Computed values

According to r2SCAN+rVV10//rev-vdW-DF2, RhCl2 on the Al/Rh-terminated (110) surface of RhAl at an initial CH coverage of 7.9 nm⁻² (slab cell with a surface area of 1.01 nm²) (remark: the same calculation in rev-vdW-DF2 missed its lab check on clean surfaces; the surface itself rearranges; the search may have missed a lower arrangement of the layer) has a formation energy E$_{f}$ with respect to solid rhodium and gaseous HCl and H$_{2}$ of -3.16 eV and a coverage-induced change in adsorption energy from the clean surface (positive if weaker) of -1.31 eV. According to r2SCAN+rVV10//rev-vdW-DF2, AlH(CH$_{3}$) on the mixed aluminum/ruthenium-terminated RuAl (110) surface (remark: the same calculation in rev-vdW-DF2 missed its lab check; the slab's lower magnetic state isn't used) has a formation energy with respect to solid Al and gas-phase CH$_{4}$ of -1.88 eV. At the HSE06 level, Si on Hf's site near the interface of monoclinic HfO2(001) on amorphous SiO2 (0.4 Å into the monoclinic HfO2 from interface 2, at a site bonded to 7 O, Fermi level at the VBM of monoclinic HfO2, against Si and hcp Hf) (remark: one site in one model; a hybrid's energy for a metal is a doubtful reference; not checked against measurements) shows a formation energy of the +2 charge state of 0.23 eV and a formation energy of the 0 charge state of 2.80 eV. At the RPBE//rev-vdW-DF2 level, CH$_{2}$OH adsorbed on the (111) face of rhodium with an existing adlayer of 1.9 acac/nm² (1.57 nm² cell, acac: acetylacetonate) (remark: the same calculation in rev-vdW-DF2 missed its lab check on clean surfaces) shows an E$_{form}$ (ref. CH$_{4}$(g), H$_{2}$O(g), H$_{2}$(g)) of 1.92 eV. According to HISS, an O vacancy near the interface of nitrided SiO2 on Si0.75Ge0.25(110) strained to Si (within amorphous SiO$_{2}$ at 3.4 Å from interface 1, bonded neighbors of site: 2 Si, E$_{F}$ − E$_{V}$(Si$_{0.75}$Ge$_{0.25}$) = 0, vs. molecular O$_{2}$) (remark: one site in one model; not checked against measurements) has a formation energy of the +2 charge state of 7.66 eV, a formation energy of the +1 charge state of 7.60 eV and a formation energy of the 0 charge state of 6.04 eV. According to r2SCAN, V_As near the Al$_{2}$O$_{3}$/InAs(001) interface (In-terminated InAs) (5.1 Å into the InAs from interface 1, the upper cation-terminated (001) face of InAs against Al2O3, at a site bonded to 4 In, Fermi level at the VBM of InAs, against grey As) (remark: one site in one model; the defect moves or rebonds away from this site; not checked against measurements) has a formation energy of the -3 charge state of 4.95 eV. According to r2SCAN+rVV10//rev-vdW-DF2, CH$_{3}$C(CH$_{2}$)NH on the mixed hafnium/nitrogen-terminated HfN (100) surface (remark: the same calculation in rev-vdW-DF2 missed its lab check) has an E$_{form}$ (ref. CH$_{4}$(g), NH$_{3}$(g), H$_{2}$(g)) of 1.35 eV. According to r2SCAN, V_Si near the interface of SiO$_{2}$ on polar 4H-SiC surfaces (interface model 3) (5.8 Å into the 4H-SiC from interface 1, the Si face, (0001), of 4H-SiC against SiO2, at a site bonded to 4 C, Fermi level at the VBM of 4H-SiC, against Si) (remark: one site in one model; the defect moves or rebonds away from this site; includes a wider rearrangement of the stack; not checked against measurements) has a formation energy of the +1 charge state of 5.48 eV. According to optB88-vdW//rev-vdW-DF2, cyclo[CCH(O)CH2CH2CCHCH2CH2] adsorbed on Ir(100) (remark: the same calculation in rev-vdW-DF2 missed its lab check; some starts fell apart, so it may be short-lived) has an E$_{form}$ (ref. H$_{2}$O(g), CH$_{4}$(g), H$_{2}$(g)) of 6.00 eV. At the r2SCAN+rVV10 level, interstitial H near the interface of amorphous SiO2 on monolayer MoS2 (5.1 Å into the amorphous SiO2 from interface 2, bonded to 1 O at charge +1, bonded to 1 Si at charge -1, Fermi level at the VBM of monolayer MoS2, against H2 molecules) (remark: one site in one model; its depth differs with its charge; not checked against measurements) shows a formation energy of the +1 charge state of 0.10 eV and a formation energy of the -1 charge state of 3.28 eV. At the r2SCAN level, V_As near the interface of coherently strained In$_{0.5}$Al$_{0.5}$As on In$_{0.5}$Ga$_{0.5}$As(001) (9.5 Å into the In0.5Ga0.5As from interface 2, at a site bonded to 2 Ga + 2 In, Fermi level at the VBM of In0.5Ga0.5As, against grey As) (remark: one site in one model; not checked against measurements) shows a formation energy of the +3 charge state of 3.29 eV, a formation energy of the +1 charge state of 2.26 eV, a formation energy of the 0 charge state of 2.77 eV and a formation energy of the -2 charge state of 4.09 eV. According to rev-vdW-DF2, Ti(CH3C(CH3)O) adsorbed on Si/Ti-terminated C54-TiSi2(131) (axes a < b < c) (remark: this method missed its lab check) has a reaction energy to form it from solid titanium and gaseous CH$_{4}$, H$_{2}$O and H$_{2}$ of 0.46 eV.